Computed values

Within LAK, a sheet of SnZnSSe (+2% uniaxial strain in its plane, at right angles to a shortest lattice vector) (remark: doubtful) is found to have an E_vac − E_VBM of 5.00 eV.

An ultrathin sheet of antimony trisulfide (Sb2S3) was studied in PBEsol+D3, where its E_vac − E_VBM equals 5.92 eV.

An ultrathin sheet of germanium selenide (GeSe) was studied in DFT (LDA), where its E_vac − E_VBM equals 4.41 eV.

A sheet of MoS2 (-1.6% uniaxial strain in its plane, at right angles to a shortest lattice vector) was studied in DFT-PBE, where its E_vac − E_VBM equals 5.93 eV.

An ultrathin sheet of BiScSeTe2 (+2.4% uniaxial strain along a shortest lattice vector) was studied in DFT-PBE, where its E_vac − E_VBM equals 5.41 eV.

An ultrathin sheet of Pb4SSeTe2 was studied in rev-vdW-DF2 (remark: doubtful), where its E_vac − E_VBM equals 4.73 eV.

An ultrathin sheet of Hf3TiSSe7 was studied in DFT (LDA), where its E_vac − E_VBM equals 5.59 eV.

Within MS2, an ultrathin sheet of lead(II) oxide (PbO) is found to have an E_vac − E_VBM of 4.85 eV.

An ultrathin sheet of MoSSe was studied in DFT-PBEsol (remark: doubtful), where its E_vac − E_VBM equals 5.31 eV.

Within DFT-r2SCAN, an ultrathin sheet of zirconium nitride chloride (ZrNCl) (+1.5% uniaxial strain in its plane, at right angles to a shortest lattice vector) is found to have an E_vac − E_VBM of 6.97 eV.

An ultrathin sheet of germanium telluride (GeTe) was studied in WC, where its E_vac − E_VBM equals 4.09 eV.

An ultrathin sheet of copper(I) iodide (CuI) was studied in DFT-PBE, where its E_vac − E_VBM equals 4.80 eV.